Simulation summary

silicon diffusion via Si⁰-Si²⁺-O at the -7.0% strained SiO₂/Si(001) interface (model A, entry 7, Si-Si bond length 2.40 Å, Si-O-Si bond angle 136°)
functional: PET-MAD (a learned potential)
formation energy with respect to the atom in crystalline silicon: 4.06 eV
migration energy barrier: 0.373 eV

carbon diffusing via Si⁰–Si³⁺–O at the SiO₂/Si(110) interface strained by -6.0% (model A, entry 8: d(Si–Si) = 2.34 Å, ∠Si–O–Si = 134°)
functional: r2SCAN (VASP, relaxed, force limit: 0.01)
formation energy with respect to the atom in crystalline silicon: 0.3 eV
energy change ΔE of the diffusion jump: 4.16 eV

Ge diffusion via the O–Si⁴⁺–O path at the SiO₂/Si(001) interface (model A, around site 18, ∠Si–O–Si = 144° and 154°)
functional: PET-MAD (a learned potential)
formation energy with respect to the atom in crystalline silicon: 3.19 eV
migration energy barrier: 1.28 eV

P hopping along O-Si⁴⁺-O at a Si(110)/SiO2 interface, model C (around 5: Si-O-Si 129° and 154°) at +2.4% strain
functional: PET-MAD (a learned potential)
formation energy with respect to the atom in crystalline silicon: 3.74 eV
energy change ΔE of the diffusion jump: -0.697 eV